{"formula": "Ba3Hg3As2P", "sg": "P-6", "xc": "GGA-PBE", "enthalpy of formation [eV per atom]": -0.65}
{"formula": "SiO2", "sg": "P6422", "case": "+4.5% biaxial strain in the (0001) plane, other dimensions held", "xc": "GGA-PBE", "strain energy [meV/atom]": 47.01, "average in-plane stress (tensile positive) [GPa]": 11.53}
{"formula": "ordered Hg0.5Cd0.5Se", "sg": "P3m1", "xc": "HSE", "calculated E_g [eV]": 0.61}
{"formula": "Sc2CoIrO6", "sg": "C2/m", "xc": "SevenNet-l3i5 (machine-learned potential)", "remark": "doubtful: it relaxed to a cell whose proportions differ from the given one's by over 8%", "polycrystalline shear modulus in the Voigt-Reuss-Hill approximation [GPa]": 34.90, "isotropic Young's modulus in the Voigt–Reuss–Hill (VRH) scheme [GPa]": 95.08, "Poisson's ratio (Voigt–Reuss–Hill average)": 0.362, "longitudinal wave speed c_L in a polycrystal [km s⁻¹]": 5.067, "polycrystalline shear wave velocity [km s⁻¹]": 2.356, "θ_D^el [K]": 349.5}